DFT results

At the DFT-r2SCAN level, orthorhombic Mn$_7$S$_3$Te$_4$ (Imm2) (on the lattice of Zn7S3Te4) shows a density of states within about 0.4 eV of the Fermi energy of 0.241 states/eV per atom, a spin polarization near E$_F$ of -50.98 % and a max. atomic spin moment m$_s$ of 4.495 μB.
At the DFT-PBEsol level, hexagonal BaSrPH (P6$_3$mc) shows an electron band mass of 1.60 m0.
At the DFT-r2SCAN level, cubic V$_3$W (Fm$\bar{3}$m) shows a unit cell dimension a of 6.055 Å, a mass density of 10.07 g/cm^3 and a mean distance to the closest neighbouring atom of 2.622 Å.
At the SevenNet-l3i5+D3(BJ) (machine-learned potential) level, Mg4ZnS5 (R3m) shows a G$_H$ of 19.90 GPa, an E$_{VRH}$ of 54.02 GPa, a stiffness matrix element C11 of 95.05 GPa, a stiffness matrix element C12 of 49.06 GPa, a stiffness matrix element C13 of 44.42 GPa and a stiffness matrix element C33 of 102.9 GPa.
At the r2SCAN+D4 level, orthorhombic Ga$_2$Al$_2$PAs$_3$ (Fmm2) (-0.75% biaxial strain in the (001) plane) shows a static relative permittivity of 11.2.
At the DFT-PBEsol level, HfOsIrAl (F-43m) (remark: without LO-TO splitting) shows a highest-frequency Γ mode without LO–TO splitting of 286 1/cm.
According to DFT-PBEsol, tetragonal Ga$_4$Al$_2$N$_3$As$_3$ (P$\bar{4}$m2) has a ΔE$_f$ of -0.30 eV atom⁻¹.
At the HSE12s level, tetragonal NiAuSn (I4/mmm) shows a theoretical VBM–CBM gap of 0.00 eV.